When Ni3AgCu2Bi2 [Pmm2] (-2.4% uniaxial strain along [010], other dimensions held) is calculated with LDA, the average DOS within approximately ±0.2 eV of the Fermi level is 0.620 states/eV per atom.
We ran r²SCAN on rock-salt iron mononitride (remark: not the ground state) and found that its average DOS within approximately ±0.2 eV of the Fermi level is 0.702 states/eV per atom, its mean Fermi velocity ⟨v_F⟩ is 5.162 10⁵ m/s, its spin polarisation in the vicinity of the Fermi level is -32.33 % and its maximum local spin moment is 3.119 μB.
We ran PBEsol on La2Au4HgGe [R-3m, rhombohedral] and found that its average DOS within approximately ±0.2 eV of the Fermi level is 0.443 states/eV per atom.
We ran PBEsol on TaNb3P4 [Pmm2] (+2.4% biaxial strain in the (010) plane) (remark: doubtful: the k-mesh, or the interpolation on it, may be too coarse) and found that its average DOS within approximately ±0.2 eV of the Fermi level is 0.141 states/eV per atom.
When LiLaAg2 [P4/mmm, tetragonal] (uniaxial strain ∥ [110]: +0.8%) is calculated with PBEsol, the average DOS within approximately ±0.2 eV of the Fermi level is 0.637 states/eV per atom and the mean Fermi velocity ⟨v_F⟩ is 5.252 10⁵ m/s.
When rutile chromium(IV) oxide [P42/mnm, tetragonal] (initially in the rutile phase) is calculated with PBE, the average DOS within approximately ±0.2 eV of the Fermi level is 0.240 states/eV per atom, the spin polarisation in the vicinity of the Fermi level is 100 % and the maximum local spin moment is 2.029 μB.
When NiCuAl2 [P-6m2] is calculated with rSCAN, the average DOS within approximately ±0.2 eV of the Fermi level is 0.358 states/eV per atom.
When BiGa2AlP4 [Pm, monoclinic] is calculated with LDA, the average DOS within approximately ±0.2 eV of the Fermi level is 0.104 states/eV per atom.
We ran PBE on La2Sc2SnSi [I4mm, tetragonal] (biaxially strained by +1% in the (001) plane) and found that its average DOS within approximately ±0.2 eV of the Fermi level is 1.409 states/eV per atom, its strain energy is 1.933 meV atom⁻¹ and its average in-plane stress (tensile positive) is 1.091 GPa.
When TaNb2W4Al [P4/mmm, tetragonal] (biaxially strained by +1.2% in the (110) plane) is calculated with r²SCAN, the average DOS within approximately ±0.2 eV of the Fermi level is 0.817 states/eV per atom, the strain energy is 4.707 meV atom⁻¹ and the average in-plane stress (tensile positive) is 3.711 GPa.
We ran vdW-DF2 on VMoN2 [P63/mmc, hexagonal] and found that its average DOS within approximately ±0.2 eV of the Fermi level is 0.297 states/eV per atom.
We ran LDA on TaMoS2Se2 [P3m1] (-2.25% biaxial strain in the (0001) plane, other dimensions held) and found that its average DOS within approximately ±0.2 eV of the Fermi level is 0.440 states/eV per atom.
When PrCo2Si2 [I4/mmm, tetragonal] (keeping the PrAg2Si2 lattice) is calculated with PBE, the average DOS within approximately ±0.2 eV of the Fermi level is 2.245 states/eV per atom, the spin polarisation in the vicinity of the Fermi level is 77.83 % and the maximum local spin moment is 2.083 μB.
We ran PBEsol on W2NiCuAl4 [P4/mmm, tetragonal] (biaxially strained by +1.6% in the (001) plane) and found that its average DOS within approximately ±0.2 eV of the Fermi level is 0.680 states/eV per atom, its strain energy is 3.929 meV atom⁻¹ and its average in-plane stress (tensile positive) is 3.182 GPa.
We ran optB86b-vdW on niobium(III) nitride [P63mc, hexagonal] and found that its average DOS within approximately ±0.2 eV of the Fermi level is 0.294 states/eV per atom, its mean Fermi velocity ⟨v_F⟩ is 3.044 10⁵ m/s and its energy relative to the P63/mmc (form 1) phase is 245.1 meV atom⁻¹.
We ran LDA on IrAg [Cmmm, orthorhombic] (keeping the IrCu lattice) and found that its average DOS within approximately ±0.2 eV of the Fermi level is 0.953 states/eV per atom and its mean Fermi velocity ⟨v_F⟩ is 4.546 10⁵ m/s.
We ran optB88-vdW on MnZnO2 [Pmc21, orthorhombic] (biaxially strained by -3% in the (001) plane) (remark: doubtful) and found that its average DOS within approximately ±0.2 eV of the Fermi level is 0.054 states/eV per atom and its spin polarisation in the vicinity of the Fermi level is 72.94 %.
When a 2D slab of niobium(IV) sulfide (keeping the NbSe2 lattice) is calculated with PBE, the average DOS within approximately ±0.2 eV of the Fermi level is 0.716 states/eV per atom.
We ran PBE on B2 RuAl [Pm-3m] (-2.4% uniaxial strain along [001]) and found that its average DOS within approximately ±0.2 eV of the Fermi level is 0.787 states/eV per atom, its mean Fermi velocity ⟨v_F⟩ is 5.555 10⁵ m/s, its strain energy is 5.920 meV atom⁻¹ and its axial stress under uniaxial loading (tensile positive) is -5.835 GPa.
We ran r²SCAN on Ag3Sb [Pmm2] (+1.5% shear strain between [001] and [010]) and found that its average DOS within approximately ±0.2 eV of the Fermi level is 0.275 states/eV per atom, its mean Fermi velocity ⟨v_F⟩ is 9.607 10⁵ m/s, its strain energy is 0.415 meV atom⁻¹ and its τ_shear is 0.435 GPa.
We ran r²SCAN on GeSn4 [R-3m, rhombohedral] and found that its average DOS within approximately ±0.2 eV of the Fermi level is 0.042 states/eV per atom.
When fcc Fe [Fm-3m] is calculated with PBEsol (remark: not the ground state), the average DOS within approximately ±0.2 eV of the Fermi level is 1.637 states/eV per atom, the mean Fermi velocity ⟨v_F⟩ is 3.701 10⁵ m/s and the maximum local spin moment is 0.000 μB. Measurements on it find an ordered moment of 0.7 μB (γ (fcc), for Fe, approximate, metastable γ-Fe at low temperature).
When Hf3Ru3BiAs2 [P3, trigonal] is calculated with PBE, the average DOS within approximately ±0.2 eV of the Fermi level is 0.469 states/eV per atom.
When Sn2Pb3Si3 [R3m] (+1% biaxial strain in the (0001) plane) is calculated with PBEsol, the average DOS within approximately ±0.2 eV of the Fermi level is 0.127 states/eV per atom, the strain energy is 1.877 meV atom⁻¹ and the average in-plane stress (tensile positive) is 0.866 GPa.
When Ba2NbSnO6 [P4/mmm] is calculated with r²SCAN (remark: doubtful), the average DOS within approximately ±0.2 eV of the Fermi level is 0.188 states/eV per atom.
We ran revPBE on TiPdSi2 [P4/mmm, tetragonal] (keeping the TiNiSi2 lattice) and found that its average DOS within approximately ±0.2 eV of the Fermi level is 0.458 states/eV per atom and its mean Fermi velocity ⟨v_F⟩ is 4.467 10⁵ m/s.
We ran LDA on Zn [Fm-3m] and found that its average DOS within approximately ±0.2 eV of the Fermi level is 0.320 states/eV per atom.
When lanthanum disilicide [P6/mmm, hexagonal] (keeping the LaGa2 lattice) is calculated with PW91, the average DOS within approximately ±0.2 eV of the Fermi level is 0.748 states/eV per atom and the mean Fermi velocity ⟨v_F⟩ is 5.542 10⁵ m/s.
We ran PBE+SOC on HgSb3 [Pm-3m, cubic] (remark: doubtful) and found that its average DOS within approximately ±0.2 eV of the Fermi level is 0.718 states/eV per atom and its mean Fermi velocity ⟨v_F⟩ is 5.190 10⁵ m/s.
We ran PBEsol on In2AlN2Sb [P3m1, trigonal] (remark: doubtful) and found that its average DOS within approximately ±0.2 eV of the Fermi level is 0.191 states/eV per atom.
When IrCo [R-3m, rhombohedral] (uniaxial strain ∥ [11-20]: -0.8%) is calculated with AM05 (remark: not the ground state), the average DOS within approximately ±0.2 eV of the Fermi level is 1.378 states/eV per atom, the mean Fermi velocity ⟨v_F⟩ is 3.984 10⁵ m/s, the spin polarisation in the vicinity of the Fermi level is -4.53 %, the maximum local spin moment is 1.286 μB, the strain energy is 1.289 meV atom⁻¹ and the axial stress under uniaxial loading (tensile positive) is -4.141 GPa.
We ran LDA on SbVSe4 [P-6m2, hexagonal] (biaxially strained by +1% in the (0001) plane) and found that its average DOS within approximately ±0.2 eV of the Fermi level is 0.494 states/eV per atom, its spin polarisation in the vicinity of the Fermi level is -26.73 % and its maximum local spin moment is 1.106 μB.